Calculated properties

## H3PO4-promoted aqueous hydrolysis of the Si–H bond in a Si(SiH3)(OH)2-H cluster representing silicon, microsolvated by 3 extra waters, 1 mol/L etchant, associative route
ωB97M-V/SMD//B3LYP-D4 results
remark: this method missed its lab check
Gibbs energy of the reactant complex relative to the separated reactants (25 °C): 15.9 kJ/mol
Gibbs energy of the intermediate relative to the separated reactants (adduct, 25 °C): 86.0 kJ/mol
Gibbs energy of the second transition state relative to the separated reactants (Si-H breaks and H transfer, 25 °C): 94.5 kJ/mol
Gibbs energy of the product complex relative to the separated reactants (25 °C): -68.6 kJ/mol

## monoclinic HfO2(001) between Ti3AlC(001) electrodes, Al atom (bonded to 1 O at 1.86 Å and 6 Ti at 2.73 to 3.18 Å; 2.8 Å from the defect's centre; in the electrode's outer plane) at Si on Ti's site (in the electrode's outer plane) in a stack
LAK ΔSCF on r2SCAN geometries results
remark: atoms' shifts narrowly missed their lab check; one small model of the interface; atoms move off their sites; the stack's own moments are left out; the frozen core made Al's shifts 12% off in test molecules
core-level Al 2p binding-energy shift (relative to the same atom without the defect): 0.82 eV

## OH-terminated amorphous InGaZnO4 (6.9 OH nm⁻²), surface Zn atom (bonded to 5 O; 3.2 Å below the adsorbate-free surface's top heavy atom) beside the adsorbed product of the step O-H* + O-AlMeCl* → (O)2AlCl* + CH4 (earlier: AlMe2Cl monomer binds at O-H and loses Me as CH4), coverage 0.86 × 10¹⁴ cm⁻²
PBEsol ΔSCF on r2SCAN+rVV10 geometries results
remark: its lab check passed, but had no case like this; one small patch, and a learned potential made the glass; the surface is metastable, as it has a lower form; its calibration, in a metal, may not carry over; the product may have lower forms
core-level Zn 2p3/2 binding energy (from the vacuum level of the adsorbate-free surface, calibrated to one measured line): 1025.93 eV

## orthorhombic TiSi2 (titanium silicide) (space group Fddd), Cr_i diffusion, cell setting with a < b < c
r2SCAN results
remark: not checked against measurements; a lower path may be missing
migration barrier (along [1-10]): 0.55 eV
migration barrier (in all three dimensions): 0.58 eV
solution energy at the highest saddle (against bulk Cr): 3.54 eV

## (101) surface of α-cristobalite SiO2 with 4.9 Q³ silanols/nm², band of the O-H stretch of hydrogen-bonded OH bonded to Si (one mode per cell) at the reacting site after the step O-HfCl3* + MeOH → O-HfCl2(OMe)* + HCl (earlier: HfCl4 binds at O-H and loses Cl as HCl), slab model with a cell area of 1.6 nm²
r2SCAN+rVV10 results
remark: not checked against measurements; the product may have lower forms
infrared intensity (per cell, field normal to the surface): 160 km/mol

## reaction HCOOH* → HCO* + OH* on Rh(111) precovered with 1.3 hfac per nm², 1.57 nm² cell, hfac: hexafluoroacetylacetonate
RPBE//rev-vdW-DF2 results
remark: the barrier may be too high, as the path starts above the reactants' lowest state; any barrier to entering the layer is left out
energy of the transition state relative to the gas-phase reactant: 0.78 eV

## hydroxylated m-ZrO2(001) slab with 7.5 bridge-bonded OH per nm² of surface, O atom (in C9H21O3Ti; bonded to C and Ti, and to Zr of the surface) of the adsorbed product of the step O-H* + Ti(OiPr)4 → O-Ti(OiPr)3* + iPrOH, coverage 0.93 × 10¹⁴ cm⁻²
r2SCAN+rVV10 results
remark: the product may have lower forms
bond length O-C: 1.44 Å
bond length O-Ti: 1.94 Å
bond length O-Zr (to the surface): 2.28 Å
height above the adsorbate-free surface's top heavy atom: 0.9 Å

## monoclinic HfO2, Si-Mg pair (SiHf–MgHf), charge -1, spin 1/2, about C1 symmetry, nucleus: Si with 5 O at 1.67 to 1.84 Å, part of the defect, 1.72 Å from the atom with the most spin
PBEsol on HSE06 geometries results
remark: this charge is never the stable one; the isotropic part lacks core polarization
isotropic ²⁹Si hyperfine coupling a: 18.7 MHz
axial ²⁹Si hyperfine coupling b (A∥ = a + 2b): -0.53 MHz

## clean β-Mo2N-structure W2N(001), tetragonal phase, ordered monolayer of the carboxylic acid C5H10O2 (R-COOH → RCOO* + ½ H2, R = butyl)
BEEF-vdW on rev-vdW-DF2 geometries results
remark: not checked against measurements; the uncoated surface has a lower, rebuilt form; a small difference, which magnifies errors
reaction energy per added molecule (on going from 3.64 to 5.46 per nm², negative if favourable): -2.6 eV

## amorphous In-Ga-Zn oxide (In:Ga:Zn = 1:4:1), Ga atom (bonded to 4 O and 1 H; to 5 O without the defect; 1.79 Å from the defect) at an O vacancy holding two H (charge 0; as two H on metals; the missing O was bonded to 3 Ga and 1 Zn; nearest metals Ga at 1.7 Å, Ga at 2.0 Å, Ga at 2.4 Å, Zn at 2.7 Å and Ga at 3.5 Å)
r2SCAN results
remark: not checked against measurements; a learned potential made the glass; with the core hole its sign may differ
initial-state Ga 1s binding-energy shift (relative to its element's mean in the defect-free film): 0.06 eV
initial-state Ga 1s binding-energy shift (relative to the same atom without the defect): 0.47 eV

## amorphous 2:3:1 indium-gallium-zinc oxide, O atom (of a hydroxyl; neighbours Ga at 1.91 Å (which has 4 O), In at 2.25 Å (5 O), Zn at 2.45 Å (5 O); H at 0.982 Å; 0.98 Å from the defect) at interstitial H (charge +1; as a hydroxyl; nearest metals Ga at 2.5 Å, In at 2.7 Å, In at 2.9 Å, Zn at 3.1 Å and Ga at 3.1 Å)
r2SCAN results
remark: not checked against measurements; a learned potential made the glass; without the cell's charged background, about 0.2 eV higher per unit of positive charge; with the core hole its sign may differ
initial-state O 1s binding-energy shift (relative to its element's mean in the defect-free film): 0.36 eV
initial-state O 1s binding-energy shift (relative to the same atom without the defect): 0.97 eV

## chd adsorbed on Mo(110) precovered with 5.3 Br per nm², 1.12 nm² cell, chd: 1,3-cyclohexadiene
r2SCAN+rVV10//rev-vdW-DF2 results
remark: the same calculation in rev-vdW-DF2 missed its lab check on clean surfaces; the layer rearranges into a higher form than its reference, and a lower one may exist
adsorption energy (negative if bound): -1.67 eV
change in adsorption energy from the clean surface (positive if weaker): 1.37 eV

## AlMe2(OiPr) adsorbed on bare GaN(10-10), coverage 1.01 per nm², reacted: split into AlC4H10O (on Ga and N) and CH3 (on Ga), 1 Al-C bond opened
ωB97M-V//r2SCAN+rVV10 results
remark: not checked against measurements; counts from the monomer, though the vapour can be largely dimers; other products may be lower
reactive adsorption energy from the gas (negative if exothermic): -4.25 eV

## gaseous ScH(tBu)2, name: bis(tert-butyl)hydridoscandium
binary-encounter-Bethe (BEB) theory on G0W0 levels//ωB97X-D3(BJ) results
remark: not checked against measurements
total electron-impact ionization cross section at 50 eV: 28.3 Å²
total electron-impact ionization cross section at 70 eV: 29.4 Å²
total electron-impact ionization cross section at 100 eV: 28.2 Å²
total electron-impact ionization cross section at 200 eV: 22.0 Å²
total electron-impact ionization cross section at 500 eV: 12.7 Å²
total electron-impact ionization cross section at 1000 eV: 7.66 Å²

## CpRu(CO)2Et* → CpRu(CO)2(CHCH3)* + H* on Ru(0001) with 7.5 CO per nm² preadsorbed, periodic surface cell of 1.59 square nanometres
RPBE//rev-vdW-DF2 results
energy of the transition state relative to the gas-phase reactant: 2.07 eV
energy of the transition state less that on the clean surface, both relative to the gas: 1.95 eV

## O vacancy with added N near the interface of amorphous SiO2 on monolayer MoS2, 1.8 Å deep in a-SiO2, measured from interface 1
HISS results
remark: one site in one model; shallow levels aren't counted
stable charge with the Fermi level at the VBM of monolayer MoS2: 0.00 e
stable charge with the Fermi level at the CBM of monolayer MoS2: -1 e

## diamond cubic Si (space group Fd-3m), Si-Pt pair (Si_i–Pt_Si), M_tot = 1 μ_B at q = +1, M_tot = 0 μ_B at q = 0
DD-r2SCAN results
remark: it has rearranged away from the named sites
transition level above valence band (+1/0): 0.04 eV
transition level below conduction band (+1/0): 1.11 eV

## amorphous 2:2:1 indium-gallium-zinc oxide, O atom (neighbours Ga at 1.96 Å (which has 4 O), Zn at 2.01 Å (4 O), Zn at 2.09 Å (4 O), In at 2.14 Å (5 O)), melt-quench model no. 5, without defects, 1 eV smearing, energy calibration from the experimental ZnO peak position
LAK with a full core hole on r2SCAN geometries results
remark: such values missed their lab check; a learned potential made the glass
onset of the O K-edge absorption (where the cross-section reaches 0.25 Mb): 532.44 eV
centroid of the O K-edge absorption (over 528 to 548 eV): 538.11 eV
peak energy of the O K-edge absorption (1st of 3 peaks): 534.5 eV
peak energy of the O K-edge absorption (2nd of 3 peaks): 537.6 eV
peak energy of the O K-edge absorption (3rd of 3 peaks): 543.8 eV

## rhombohedral Pb2ZrTiO6 (lead zirconium titanium oxide) (space group R3m), Br substituting for O (BrO), 9b site, 1 Ti and 1 Zr neighbors at an average distance of 2.05 Å
r2SCAN results
remark: this charge state isn't settled
distance from the Br atom to its nearest neighbour, Ti (charge 0): 2.41 Å
displacement of the Br atom from the lattice site (charge 0): 0.39 Å

## a Ge dangling bond (backed by two Ge and one O) with Al in place of the Ge near the interface of GeO2 on Ge(001), 0.8 Å into the Ge from interface 1
r2SCAN results
remark: one site in one model; shallow levels aren't counted; the defect moves or rebonds away from this site
stable charge across the gap of Ge: -2 e

## β-Si3N4(0001) with 6.0 NH2 and 6.0 NH per nm², etch step (*N)2(*NH)Si(OCH3) + HF(g) + H2O(g) → (*N)2SiF(OCH3)···*NH2 + H2O(g) (HF adding across the Si-N back bond (to *NH), with H2O as the proton's relay), 1.50 nm² cell
transition-state theory on RPBE//r2SCAN+rVV10 results
remark: r2SCAN+rVV10 missed its lab check on barriers; the products lie above the transition state
log10 of the rate constant of crossing the barrier in s⁻¹ (from the adsorbed state, 25 °C): -11.6
log10 of the rate constant of crossing the barrier in s⁻¹ (from the adsorbed state, 250 °C): -1.2
log10 of the rate constant of crossing the barrier in s⁻¹ (from the adsorbed state, 600 °C): 4.3

## CH2CHCH adsorbed on Ni-terminated δ-Ni2Si(100) (axes b < a < c) precovered with 15.3 Si per nm², periodic surface cell of 1.05 square nanometres
RPBE//rev-vdW-DF2 results
remark: the same calculation in rev-vdW-DF2 missed its lab check on clean surfaces; the surface itself rearranges
formation energy (against CH4(g) and H2(g)): 3.40 eV
change in adsorption energy from the clean surface (positive if weaker): -0.45 eV

## bilayer of a-Al2O3 on top of a-In3GaZn2O8, C on O's site with added H (charge +5; 0.7 Å into the amorphous In3GaZn2O8 from the interface; nearest its centre are O at 1.6 Å, C at 1.6 Å and H at 1.6 Å) in a stack
PBEsol on HSE06 geometries results
remark: atoms' shifts narrowly missed their lab check; one small model of the interface; includes a wider rearrangement of the stack; an unsure alignment; atoms move off their sites
initial-state O 1s binding-energy shift caused by the defect (one atom 2.8 Å from the defect's centre, the higher in value of 2 sorts there): 2.25 eV
initial-state Al 2p binding-energy shift caused by the defect (one atom 2.9 Å from the defect's centre): 0.24 eV
initial-state O 1s binding-energy shift caused by the defect (one atom 3.1 Å from the defect's centre): 0.30 eV
initial-state Al 2p binding-energy shift caused by the defect (one atom 3.1 Å from the defect's centre): 0.63 eV
initial-state Al 2p binding-energy shift caused by the defect (one atom 3.6 Å from the defect's centre): -0.03 eV
initial-state In 3d binding-energy shift caused by the defect (one atom 3.7 Å from the defect's centre): 0.63 eV

## abstraction Ga(C2H5)3(g) + F(g) → Ga(CH3CH)(C2H5)2(g) + HF(g)
PW6B95-D3(BJ)//ωB97X-D3(BJ) results
remark: the same calculation in ωB97M-V missed its lab check on activation energies; the saddle lies below the separated products
activation enthalpy at 298 K (from separated reactants, doublet path): -187.4 kJ/mol